First-principles data

We ran r²SCAN+U on Sr4Cr3O10 (space group I4/mmm) and found that its mean Bader atomic volume of strontium is 15.4 Å3, its mean Bader atomic volume of chromium is 6.6 Å3 and its mean Bader atomic volume of oxygen is 12.1 Å3. When CrTlKO4 (space group Cmcm, no. 63) is calculated with r²SCAN, the EFG V_zz (Cr) is -0.66 ×10²¹ V/m², the (V_xx − V_yy)/V_zz at the Cr site is 0.53, the Cr quadrupolar coupling constant C_Q (absolute value) is 2.39 MHz and the highest Cr NQR frequency is 1.25 MHz. We ran r²SCAN on BiAu2Ca8 (space group C2/m, no. 12) and found that its spectral reflectance R(λ) at 450 nm is 46 %, its spectral reflectance R(λ) at 550 nm is 54 %, its spectral reflectance R(λ) at 633 nm is 59 % and its spectral reflectance R(λ) at 650 nm is 59 %. When Fe2PrSi2 (space group I4/mmm, no. 139) is calculated with r²SCAN, the interband ε_2 at 0.5 eV is 41, the interband ε_2 at 0.75 eV is 30, the interband ε_2 at 1 eV is 25, the interband ε_2 at 1.25 eV is 22, the interband ε_2 at 1.5 eV is 19 and the interband ε_2 at 2 eV is 13.